We ran DFT-HSE06 on an added F atom (bonded to 1 Si at 1.62 Å; 0.3 Å into the amorphous SiO2 from the interface) at a Si dangling bond (backed by three Si, a centre of the Pb family) with added F (charge 0; 0.3 Å into the Si0.75Ge0.25 from the interface) in a stack of SiO2 on Si0.75Ge0.25(110) strained to Si (remark: one small model of the interface) and found that its intrinsic-atomic-orbital (IAO) charge of F (ground state) is -0.54 e.
When an added F atom (bonded to 1 Ga at 1.92 Å; 2.9 Å into the In0.5Ga0.5As from the interface) at an As dangling bond (backed by two Ga and one In) with added F (charge -2; 1.7 Å into the In0.5Ga0.5As from the interface) in a stack of In0.5Ga0.5As(110) with an overlayer of Al2O3 is calculated with DFT-HSE06 (remark: one small model of the interface; the alloy is an ordered stand-in; the passivant doesn't stay bonded at the defect; the defect has rebonded away from its first site), the intrinsic-atomic-orbital (IAO) charge of F (ground state) is -0.55 e.